Simulation summary

BaSiTe3 (space group P-1), (100) surface, 22.6 Å film by DFT-r2SCAN -> calculated band gap 1.41 eV
B2CS (space group I-42d, No. 122), (110) slab, 10.2 Å thick film by DFT-HSE06 -> calculated band gap 1.49 eV
FePd3Cu (space group Cmcm, No. 63), (100) slab, 7.8 Å thick film by HISS -> calculated band gap 0.00 eV
TaSnSe4 (space group C2/m, No. 12) by HISS -> calculated band gap 0.00 eV
Pb2CdTe3 (space group Immm, No. 71), (001) slab, 13.2 Å thick film by DFT-HSE06 -> calculated band gap 1.01 eV
SrSn2Te3 (space group P-3m1, No. 164), (11-20) slab, 11.3 Å thick film by DFT-HSE06 -> calculated band gap 0.83 eV
Ti3Fe2Pd, (110) film, about 8 Å thick (on the ordered crystal's own axes), with Mn for the outermost Fe by DFT-r2SCAN -> calculated band gap 0.00 eV
Zr2AuAg (space group I4/mmm) by r2SCAN+SOC -> calculated band gap 0.00 eV
AgBS2, (001) film, about 9 Å thick (on the ordered crystal's own axes), with Se for the outermost S by DFT-PBEsol -> calculated band gap 1.67 eV
CaTi2WO8 (space group C2/m) by HSEsol+SOC -> calculated band gap 3.47 eV
MgZrRuRh (space group F-43m), (110) surface, 6.7 Å film by DFT-PBEsol -> calculated band gap 0.00 eV
Cu7Al (space group R-3m, No. 166), (11-20) slab, 3.9 Å thick film by DFT-PBEsol -> calculated band gap 0.00 eV
Ga2AlAsTe3 (space group Cm, No. 8) by DFT-HSE06 -> calculated band gap 0.81 eV
CoPdNi (space group C2/m), (001) surface, 10.1 Å film by DFT-PBEsol -> calculated band gap 0.00 eV
Al4Co4Ni4Cu3Ag (space group Immm) by DFT-HSE06 -> calculated band gap 0.00 eV
In2AlSb3 (space group Imm2, No. 44), (010) slab, 6.8 Å thick film by DFT-PBEsol (remark: doubtful: the gap is so narrow that the bands may be crossed or inverted) -> calculated band gap 0.13 eV